Computed values

When tetragonal Fr2MnI4Cl2 in I4/mmm, #139 is calculated with HISS (remark: doubtful: the cell and its end members may not have kept one structure), the alloy formation enthalpy from the Fm-3m parent compounds Fr2MnCl6 and Fr2MnI6 is 7.412 meV/atom.